Calculated properties

ωB97M-V/SMD//B3LYP-D4 gives the aqueous cleavage of the Si-Ge bond of Si(GeH3)2F-GeH3 (a cluster model of SiGe) by water (3 further explicit waters, in pure water, associative path) (remark: this method missed its lab check; ωB97M-V's barriers for Ge and SiGe are far above those from measured etch rates) a gas-phase electronic component of the free-energy barrier at 25 °C of 95.5 kJ mol⁻¹, a continuum solvation contribution to ΔG‡ at 25 °C of -61.0 kJ mol⁻¹, a zero-point energy contribution to the Gibbs free energy of activation at 25 °C of 0.8 kJ mol⁻¹, a thermal contribution to the activation enthalpy (excluding zero-point energy) at 25 °C of -1.1 kJ mol⁻¹ and a -TΔS term in the Gibbs free energy barrier at 25 °C of 47.3 kJ mol⁻¹.
ωB97M-V/SMD//B3LYP-D4 predicts that the Sn(OH)3-NHSn(OH)3 + HF/H3O⁺ reaction (aq, Sn–N cleavage, cluster model of oxidized Sn nitride surface) (with 3 extra waters treated explicitly, 1 mol L⁻¹ preassembled etchant, metal first coordinates the incoming group) (remark: this method missed its lab check; the metal has fewer neighbors than in many solids, so may react far more easily than its film; the metal may hold too few waters; ωB97M-V's barriers on metals are below measured ones; forms with a further bridge, which can be much lower, were left out) has a gas-phase electronic component of the free-energy barrier at 25 °C of 94.4 kJ mol⁻¹, a continuum solvation contribution to ΔG‡ at 25 °C of -11.4 kJ mol⁻¹, a zero-point energy contribution to the Gibbs free energy of activation at 25 °C of -2.2 kJ mol⁻¹, a thermal contribution to the activation enthalpy (excluding zero-point energy) at 25 °C of -1.4 kJ mol⁻¹ and a -TΔS term in the Gibbs free energy barrier at 25 °C of 1.9 kJ mol⁻¹.
ωB97M-V/SMD//B3LYP-D4 predicts that the aqueous cleavage of the Si-Ge bond of SiH(GeH3)(SiH3)-GeH3 (a cluster model of SiGe) by water (3 further explicit waters, in pure water, associative path) (remark: this method missed its lab check; rough, as its top isn't a saddle; ωB97M-V's barriers for Ge and SiGe are far above those from measured etch rates) has a gas-phase electronic component of the free-energy barrier at 25 °C of 181.8 kJ mol⁻¹, a continuum solvation contribution to ΔG‡ at 25 °C of -97.4 kJ mol⁻¹, a zero-point energy contribution to the Gibbs free energy of activation at 25 °C of -5.4 kJ mol⁻¹, a thermal contribution to the activation enthalpy (excluding zero-point energy) at 25 °C of 0.5 kJ mol⁻¹ and a -TΔS term in the Gibbs free energy barrier at 25 °C of 41.8 kJ mol⁻¹.
ωB97M-V/SMD//B3LYP-D4 predicts that the attack of HF(aq) that breaks the Si–N bond of SiF3-N(SiH3)2 (a cluster representing silicon nitride) (with 3 extra explicit water molecules and 1 M etchant, via an associative route) (remark: this method missed its lab check; ωB97M-V's Si-N barriers are far below those from measured etch rates) has a gas-phase electronic component of the free-energy barrier at 25 °C of -2.4 kJ mol⁻¹, a continuum solvation contribution to ΔG‡ at 25 °C of -19.7 kJ mol⁻¹, a zero-point energy contribution to the Gibbs free energy of activation at 25 °C of 1.9 kJ mol⁻¹, a thermal contribution to the activation enthalpy (excluding zero-point energy) at 25 °C of 0.0 kJ mol⁻¹ and a -TΔS term in the Gibbs free energy barrier at 25 °C of 54.1 kJ mol⁻¹.
ωB97M-V/SMD//B3LYP-D4 predicts that the aqueous cleavage of the Si-N bond of SiF3-N(SiH3)2 (a cluster model of silicon nitride) by acid hydrolysis with H3O⁺ (3 further explicit waters, etchant at 1 mol/L, associative path) (remark: this method missed its lab check; ωB97M-V's Si-N barriers are far below those from measured etch rates) has a gas-phase electronic component of the free-energy barrier at 25 °C of 76.0 kJ mol⁻¹, a continuum solvation contribution to ΔG‡ at 25 °C of -78.2 kJ mol⁻¹, a zero-point energy contribution to the Gibbs free energy of activation at 25 °C of 7.7 kJ mol⁻¹, a thermal contribution to the activation enthalpy (excluding zero-point energy) at 25 °C of -8.5 kJ mol⁻¹ and a -TΔS term in the Gibbs free energy barrier at 25 °C of 73.8 kJ mol⁻¹.
ωB97M-V/SMD//B3LYP-D4 gives aqueous Sn–N bond scission via acid hydrolysis with H3O⁺ in a Sn(OH)3-NHSn(OH)3 cluster representing the oxidized surface of tin nitride (with 3 extra water molecules treated explicitly, 1 mol L⁻¹ etchant, via hydrolysis) (remark: this method missed its lab check; rough, as its top isn't a saddle; the metal has fewer neighbors than in many solids, so may react far more easily than its film; the metal may hold too few waters; ωB97M-V's barriers on metals are below measured ones; forms with a further bridge, which can be much lower, were left out) a gas-phase electronic component of the free-energy barrier at 25 °C of 76.5 kJ mol⁻¹, a continuum solvation contribution to ΔG‡ at 25 °C of -9.8 kJ mol⁻¹, a zero-point energy contribution to the Gibbs free energy of activation at 25 °C of -10.2 kJ mol⁻¹, a thermal contribution to the activation enthalpy (excluding zero-point energy) at 25 °C of 0.9 kJ mol⁻¹ and a -TΔS term in the Gibbs free energy barrier at 25 °C of -2.8 kJ mol⁻¹.
ωB97M-V/SMD//B3LYP-D4 predicts that the aqueous cleavage of the Si-Si bond of Si(OH)-Si across the dimer of a nine-atom cage cut from Si(100) and capped with H (a cluster model of silicon) by F⁻ (with 3 extra explicit water molecules and 1 M etchant, via an associative route) (remark: this method missed its lab check) has a gas-phase electronic component of the free-energy barrier at 25 °C of -30.2 kJ mol⁻¹, a continuum solvation contribution to ΔG‡ at 25 °C of 38.8 kJ mol⁻¹, a zero-point energy contribution to the Gibbs free energy of activation at 25 °C of 6.8 kJ mol⁻¹, a thermal contribution to the activation enthalpy (excluding zero-point energy) at 25 °C of -1.4 kJ mol⁻¹ and a -TΔS term in the Gibbs free energy barrier at 25 °C of 58.9 kJ mol⁻¹.
ωB97M-V/SMD//B3LYP-D4 predicts that aqueous-phase Si–H bond scission by H2O with HF assistance in the Si model cluster Si(SiH3)3-H (with 3 extra explicit water molecules and 1 M etchant, via an associative route) (remark: this method missed its lab check) has a gas-phase electronic component of the free-energy barrier at 25 °C of 175.6 kJ mol⁻¹, a continuum solvation contribution to ΔG‡ at 25 °C of -83.4 kJ mol⁻¹, a zero-point energy contribution to the Gibbs free energy of activation at 25 °C of -6.6 kJ mol⁻¹, a thermal contribution to the activation enthalpy (excluding zero-point energy) at 25 °C of -2.5 kJ mol⁻¹ and a -TΔS term in the Gibbs free energy barrier at 25 °C of 57.8 kJ mol⁻¹.
ωB97M-V/SMD//B3LYP-D4 gives the aqueous cleavage of the Si-O bond of Si(OSiH3)F2-OSiH3 (a cluster model of SiO2) by F⁻ (3 further explicit waters, etchant at 1 mol/L, associative path) (remark: this method missed its lab check) a gas-phase electronic component of the free-energy barrier at 25 °C of 106.6 kJ mol⁻¹, a continuum solvation contribution to ΔG‡ at 25 °C of -54.1 kJ mol⁻¹, a zero-point energy contribution to the Gibbs free energy of activation at 25 °C of -8.6 kJ mol⁻¹, a thermal contribution to the activation enthalpy (excluding zero-point energy) at 25 °C of -8.5 kJ mol⁻¹ and a -TΔS term in the Gibbs free energy barrier at 25 °C of 21.4 kJ mol⁻¹.
ωB97M-V/SMD//B3LYP-D4 gives the aqueous cleavage of the In-O bond of [In(OH)3-OSi(OH)3]⁻ (a cluster model of a silicate of In) by HF with H3O⁺ (3 further explicit waters, etchant at 1 mol/L, its parts already together, a path on which the metal first binds the new group) (remark: this method missed its lab check; the metal has fewer neighbors than in many solids, so may react far more easily than its film; the metal may hold too few waters; ωB97M-V's barriers on metals are below measured ones; forms with a further bridge, which can be much lower, were left out) a gas-phase electronic component of the free-energy barrier at 25 °C of 29.3 kJ mol⁻¹, a continuum solvation contribution to ΔG‡ at 25 °C of 11.4 kJ mol⁻¹, a zero-point energy contribution to the Gibbs free energy of activation at 25 °C of -5.0 kJ mol⁻¹, a thermal contribution to the activation enthalpy (excluding zero-point energy) at 25 °C of -1.3 kJ mol⁻¹ and a -TΔS term in the Gibbs free energy barrier at 25 °C of 2.1 kJ mol⁻¹.
ωB97M-V/SMD//B3LYP-D4 predicts that the aqueous cleavage of the Zn-O bond of Zn(OH)(H2O)2-OIn(OH)2(H2O) (a cluster model of an oxide of In, Ga, Zn or Sn, such as IGZO or ITO) by HF with H3O⁺ (with 3 extra waters treated explicitly, 1 mol L⁻¹ preassembled etchant, metal first coordinates the incoming group) (remark: this method missed its lab check; the metal has fewer neighbors than in many solids, so may react far more easily than its film; the metal may hold too few waters; ωB97M-V's barriers on metals are below measured ones; forms with a further bridge, which can be much lower, were left out) has a gas-phase electronic component of the free-energy barrier at 25 °C of 3.9 kJ mol⁻¹, a continuum solvation contribution to ΔG‡ at 25 °C of 41.2 kJ mol⁻¹, a zero-point energy contribution to the Gibbs free energy of activation at 25 °C of -2.6 kJ mol⁻¹, a thermal contribution to the activation enthalpy (excluding zero-point energy) at 25 °C of 1.3 kJ mol⁻¹ and a -TΔS term in the Gibbs free energy barrier at 25 °C of -4.2 kJ mol⁻¹.
ωB97M-V/SMD//B3LYP-D4 predicts that the Ge(OH)3-NHGe(OH)3 + HF/H3O⁺ reaction (aq, Ge–N cleavage, cluster model of oxidized Ge nitride surface) (3 additional explicit water molecules, 1 M preassociated etchant, associative pathway) (remark: this method missed its lab check) has a gas-phase electronic component of the free-energy barrier at 25 °C of 35.7 kJ mol⁻¹, a continuum solvation contribution to ΔG‡ at 25 °C of 5.4 kJ mol⁻¹, a zero-point energy contribution to the Gibbs free energy of activation at 25 °C of -7.6 kJ mol⁻¹, a thermal contribution to the activation enthalpy (excluding zero-point energy) at 25 °C of 0.0 kJ mol⁻¹ and a -TΔS term in the Gibbs free energy barrier at 25 °C of -0.4 kJ mol⁻¹.
ωB97M-V/SMD//B3LYP-D4 predicts that HF-mediated hydrolytic cleavage of the Si–Cl bond of SiCl2(OH)-Cl in water (with 3 extra explicit water molecules and 1 M etchant, via an associative route) (remark: this method missed its lab check) has a gas-phase electronic component of the free-energy barrier at 25 °C of 39.0 kJ mol⁻¹, a continuum solvation contribution to ΔG‡ at 25 °C of 18.5 kJ mol⁻¹, a zero-point energy contribution to the Gibbs free energy of activation at 25 °C of -5.2 kJ mol⁻¹, a thermal contribution to the activation enthalpy (excluding zero-point energy) at 25 °C of -3.1 kJ mol⁻¹ and a -TΔS term in the Gibbs free energy barrier at 25 °C of 6.3 kJ mol⁻¹.
ωB97M-V/SMD//B3LYP-D4 gives Ge(GeH3)2F-H oxidation at the Ge-H bond (Ge cluster model, oxidant: HO2⁻, solvent: water) (stepwise oxidation mechanism, 3 additional explicit waters, etchant concentration 1 mol/L) (remark: this method missed its lab check; probably too high, as this functional overestimates saddles with a long O-O bond; ωB97M-V's barriers for Ge and SiGe are far above those from measured etch rates) a gas-phase electronic component of the free-energy barrier at 25 °C of 145.5 kJ mol⁻¹, a continuum solvation contribution to ΔG‡ at 25 °C of -14.9 kJ mol⁻¹, a zero-point energy contribution to the Gibbs free energy of activation at 25 °C of -9.9 kJ mol⁻¹, a thermal contribution to the activation enthalpy (excluding zero-point energy) at 25 °C of -1.1 kJ mol⁻¹ and a -TΔS term in the Gibbs free energy barrier at 25 °C of 1.6 kJ mol⁻¹.
ωB97M-V/SMD//B3LYP-D4 gives Si-N bond breaking in silicon nitride (modeled by the cluster Si(NHSiH3)3-NH2) by H2O with assistance from 1,2-ethanediamine in aqueous solution (with 3 extra explicit water molecules and 1 M etchant, via an associative route) (remark: this method missed its lab check; ωB97M-V's Si-N barriers are far below those from measured etch rates) a gas-phase electronic component of the free-energy barrier at 25 °C of -15.9 kJ mol⁻¹, a continuum solvation contribution to ΔG‡ at 25 °C of 7.4 kJ mol⁻¹, a zero-point energy contribution to the Gibbs free energy of activation at 25 °C of 9.8 kJ mol⁻¹, a thermal contribution to the activation enthalpy (excluding zero-point energy) at 25 °C of -5.0 kJ mol⁻¹ and a -TΔS term in the Gibbs free energy barrier at 25 °C of 67.5 kJ mol⁻¹.
ωB97M-V/SMD//B3LYP-D4 gives the aqueous cleavage of the Si-N bond of Si(NH2)3-NHSiH3 (a cluster model of silicon nitride) by water (helped by H3PO4) (3 further explicit waters, etchant at 1 mol/L, associative path) (remark: this method missed its lab check; probably overstates the barrier, as another protonated group would leave first; ωB97M-V's Si-N barriers are far below those from measured etch rates) a gas-phase electronic component of the free-energy barrier at 25 °C of 73.1 kJ mol⁻¹, a continuum solvation contribution to ΔG‡ at 25 °C of 31.6 kJ mol⁻¹, a zero-point energy contribution to the Gibbs free energy of activation at 25 °C of -19.6 kJ mol⁻¹, a thermal contribution to the activation enthalpy (excluding zero-point energy) at 25 °C of 2.3 kJ mol⁻¹ and a -TΔS term in the Gibbs free energy barrier at 25 °C of -7.5 kJ mol⁻¹.
ωB97M-V/SMD//B3LYP-D4 gives the aqueous cleavage of the Si-O bond of Si(OH)3-OSO2OH (a cluster model of SiO2 in sulfuric acid) by OH⁻ (with 3 extra explicit water molecules and 1 M etchant, via an associative route) (remark: this method missed its lab check) a gas-phase electronic component of the free-energy barrier at 25 °C of 32.7 kJ mol⁻¹, a continuum solvation contribution to ΔG‡ at 25 °C of -2.9 kJ mol⁻¹, a zero-point energy contribution to the Gibbs free energy of activation at 25 °C of -0.4 kJ mol⁻¹, a thermal contribution to the activation enthalpy (excluding zero-point energy) at 25 °C of -7.8 kJ mol⁻¹ and a -TΔS term in the Gibbs free energy barrier at 25 °C of 18.1 kJ mol⁻¹.
ωB97M-V/SMD//B3LYP-D4 gives Ge–H bond scission by HF2⁻(aq) in the GeH(GeH3)2-H cluster model of germanium (1 further explicit water, etchant at 1 mol/L, direct path with no adduct) (remark: this method missed its lab check; with so few waters the separated reactants lie too high, so the etchant seems too reactive; ωB97M-V's barriers for Ge and SiGe are far above those from measured etch rates) a gas-phase electronic component of the free-energy barrier at 25 °C of 29.7 kJ mol⁻¹, a continuum solvation contribution to ΔG‡ at 25 °C of 59.0 kJ mol⁻¹, a zero-point energy contribution to the Gibbs free energy of activation at 25 °C of -2.6 kJ mol⁻¹, a thermal contribution to the activation enthalpy (excluding zero-point energy) at 25 °C of 2.2 kJ mol⁻¹ and a -TΔS term in the Gibbs free energy barrier at 25 °C of 46.2 kJ mol⁻¹.
ωB97M-V/SMD//B3LYP-D4 gives the oxidation of the Ge–H bond in GeH3-H by H2O2 in aqueous solution (single-step oxidation in 1 M etchant, 3 extra water molecules treated explicitly) (remark: this method missed its lab check; B3LYP-D4 and ωB97M-V disagree, so the saddle may be misplaced; probably too high, as this functional overestimates saddles with a long O-O bond; ωB97M-V's barriers for Ge and SiGe are far above those from measured etch rates) a gas-phase electronic component of the free-energy barrier at 25 °C of 106.0 kJ mol⁻¹, a continuum solvation contribution to ΔG‡ at 25 °C of 37.0 kJ mol⁻¹, a zero-point energy contribution to the Gibbs free energy of activation at 25 °C of -8.7 kJ mol⁻¹, a thermal contribution to the activation enthalpy (excluding zero-point energy) at 25 °C of 1.4 kJ mol⁻¹ and a -TΔS term in the Gibbs free energy barrier at 25 °C of 34.4 kJ mol⁻¹.
ωB97M-V/SMD//B3LYP-D4 predicts that hydrolytic cleavage of the boron–oxygen bond of the B2O3 model compound B(OH)2-OB(OH)2 facilitated by aqueous H3PO4 (with 3 extra explicit water molecules and 1 M etchant, via an associative route) (remark: this method missed its lab check) has a gas-phase electronic component of the free-energy barrier at 25 °C of -46.0 kJ mol⁻¹, a continuum solvation contribution to ΔG‡ at 25 °C of 43.2 kJ mol⁻¹, a zero-point energy contribution to the Gibbs free energy of activation at 25 °C of -9.2 kJ mol⁻¹, a thermal contribution to the activation enthalpy (excluding zero-point energy) at 25 °C of -2.2 kJ mol⁻¹ and a -TΔS term in the Gibbs free energy barrier at 25 °C of 58.2 kJ mol⁻¹.